Calculated properties

trigonal RaMg2P2 [P-3m1] (temperature: 300) was studied in Boltzmann equation in PET-MAD, on a structure that the potential relaxed and DFT didn't, where its average phonon thermal conductivity at 300 K from Boltzmann transport with an ML potential equals 4.20 W m-1 K-1, its largest eigenvalue of the κ_l tensor at 300 K (MLIP + BTE) equals 5.07 W m-1 K-1, its lattice contribution to the thermal conductivity at 300 K, minimized over direction (Boltzmann equation, ML interatomic potential) equals 2.47 W m-1 K-1, its max-to-min anisotropy ratio of the phonon thermal conductivity at 300 K from BTE calculations with a machine-learned force field equals 2.05, its MLIP-BTE average κ_lat at 300 K with no isotope scattering equals 4.26 W m-1 K-1 and its mean frequency-normalised phonon linewidth at 300 K from MLIP-based Boltzmann transport equals 1.77 %.
monoclinic HgZn4Te5 [P21] was studied in HSE06, where its calculated direct band gap equals 1.80 eV and its calculated band gap in the presence of spin-orbit coupling equals 1.49 eV.
BeTe [F-43m] (temperature: 300) was studied in HSE06, where its HSE06 BTE lattice thermal conductivity κ_L in the best-conducting direction at 300 K equals 87.28 W m-1 K-1, its average isotopically pure lattice thermal conductivity at 300 K (BTE, HSE06) equals 190.38 W m-1 K-1, its relative contribution of four-phonon processes to the scattering of heat-carrying modes at 300 K, from the Boltzmann transport equation with HSE06 equals 10.3 %, its phonon MFP at 50% of cumulative κ_L at 300 K from the HSE06 Boltzmann transport equation equals 186.4 nm, its lattice thermal conductivity κ_a at 300 K (Boltzmann transport, HSE06 hybrid functional) equals 87.28 W m-1 K-1 and its BTE-calculated LTC along the b axis at 300 K using HSE06 equals 87.28 W m-1 K-1.
Within r2SCAN, tetragonal Y2Ag6O2Br7Cl [P4mm] is found to have a net magnetization of 0.00 Bohr magnetons per atom.
Within derived from displacements and Berry phases for the dielectric response (r2SCAN), triclinic Gd9Ti6TaO28 [P1] is found to have a mean wavenumber of the polar vibrational modes of 64 cm-1.
Within r2SCAN+rVV10, orthorhombic LiCa7Y2BiS4F16 [Cmcm] is found to have a formation energy of -3.67 eV per atom.
trigonal Nb2In11S4 [P-3m1] was studied in r2SCAN, where its formation energy equals -0.46 eV per atom.
Within anisotropic Eliashberg theory in r2SCAN, AgCu4CdSn2Te4Se4 [P-42m] is found to have an anisotropic Eliashberg T_c (r2SCAN) of 0.0 K.